r2SCAN gives Y5Os2O12 (space group C2/m) a B_0 of 174 GPa.